Computed values

[LDA] B2 MgPd: B_0 = 117 GPa